compound	symmetry	system	method	remark	result
α-cristobalite SiO2(101) with a single-silanol density of 4.9 nm⁻²	-	band of the Si-O stretch of OH bonded to Si (mixed with the motion of the slab's own bonds; bend of OH bonded to Si; the lower in wavenumber of 2 such; one mode per cell) at the reacting site after the step O-HfI3* + H → O-HfI2* + HI (earlier: HfI4 binds at O-H and loses I as HI), computational cell 1.6 nm² in area	rev-vdW-DF2	such values missed their lab check in r2SCAN+rVV10; the product may have lower forms; less sure, as it couples to atoms that were held	harmonic wavenumber 851 cm-1
sapphire (alumina)	-	silicon-on-aluminum substitution adjacent to a carbon-on-aluminum substitution, charge -1, C1 symmetry, local vibrational mode: the highest of 5	r2SCAN	its lab check passed, but had no case like this	harmonic wavenumber 1173 cm-1; harmonic wavenumber (¹³C in place of ¹²C at the defect's C) 1142 cm-1; harmonic wavenumber (³⁰Si in place of ²⁸Si at the defect's Si) 1169 cm-1
hafnium oxide (HfO2)	Pca21	strontium-on-hafnium substitution adjacent to a nitrogen-on-oxygen substitution, charge +2, at a 3-fold site of O, C1 symmetry, local vibrational mode: the 2nd highest of 2, an asymmetric O-N-O stretch	r2SCAN	its lab check passed, but had no case like this	harmonic wavenumber 950 cm-1; harmonic wavenumber (¹⁵N in place of ¹⁴N at the defect's N) 931 cm-1; harmonic wavenumber (¹⁸O in place of ¹⁶O at an O 1.37 Å from the defect's N) 934 cm-1
β-Si3N4(10-10) with 4.5 NH2 and 4.5 NH per nm²	-	band of the rock of NH2 bonded to Si (the lower in wavenumber of 2 such; 2 modes per cell) at the reacting site after the step N-H* + HfCl4 → N-HfCl3* + HCl, 1.3 nm² cell	rev-vdW-DF2	such values missed their lab check in r2SCAN+rVV10; the product may have lower forms; less sure, as it couples to atoms that were held	harmonic wavenumber (intensity-weighted mean) 853 cm-1
(2×1) reconstruction of clean Si(001)	-	band of the Ge-H stretch of GeH3 bonded to Si (the lower in wavenumber of 2 such; one mode per cell) at the reacting site after the step GeH4(g) → GeH3* + H* (at the two atoms of one dimer (bare Si and bare Sn)), computational cell 2.4 nm² in area	r2SCAN+rVV10	the product may have lower forms	harmonic wavenumber 2100 cm-1; anharmonic wavenumber (Morse estimate) 2016 cm-1; harmonic wavenumber with D in place of H 1491 cm-1
wurtzite gallium nitride	P63mc	phosphorus-on-nitrogen substitution adjacent to a phosphorus-on-nitrogen substitution, charge 0, Cs symmetry, local vibrational mode: the 3rd highest of 4, in a phonon gap	PBEsol at r2SCAN's lattice	its lab check passed, but had no case like this	harmonic wavenumber 465 cm-1
clean Ir(111) surface	-	band of the Ir-O stretch of O bonded to Ir and Ru (2 modes per cell) at the reacting site after the step RuO4 → RuO3* + O*, computational cell 1.0 nm² in area	r2SCAN+rVV10	such values missed their lab check in r2SCAN+rVV10; the product may have lower forms	harmonic wavenumber (intensity-weighted mean) 481 cm-1
O/Ru(0001) at θ = 1/4 ML, hcp hollow sites, (2×2)	-	band of the antisymmetric deformation of CH3 bonded to N (the lower in wavenumber of 2 such; one mode per cell) at the reacting site after the step Ti(NMe2)4 → Ti(NMe2)3* + NMe2*, computational cell 1.0 nm² in area	rev-vdW-DF2	such values missed their lab check in r2SCAN+rVV10; the product may have lower forms	harmonic wavenumber 1311 cm-1
a-InGaZnO4 terminated by OH at an areal density of 6.9 nm⁻²	-	band of the bend of OH bonded to Ga and Mo (one mode per cell) at the reacting site before the step O-MoO2Cl* + H2O → O-MoO2(OH)* + HCl (earlier: MoO2Cl2 binds at O-H and loses Cl as HCl), computational cell 1.2 nm² in area	r2SCAN+rVV10	such values missed their lab check in r2SCAN+rVV10; one small patch, and a learned potential made the glass	harmonic wavenumber 903 cm-1; harmonic wavenumber with D in place of H 693 cm-1
clean Mo(110) surface	-	band of the rock of CH2 bonded to C and three Mo (one mode per cell) at the reacting site after the step Et* → CH2=CH2* + H* (earlier: Et is adsorbed alone), computational cell 1.1 nm² in area	rev-vdW-DF2	such values missed their lab check in r2SCAN+rVV10; the product may have lower forms	harmonic wavenumber 652 cm-1
AlN(10-10), with one OH on each top Al and one H on each top N	-	band of the O-H stretch of weakly hydrogen-bonded OH bonded to Al (one mode per cell) at the reacting site after the step O-H* + SiMe3(NMe2) → O-SiMe3* + HNMe2, 0.9 nm² cell	PBEsol	the product may have lower forms	harmonic wavenumber 3663 cm-1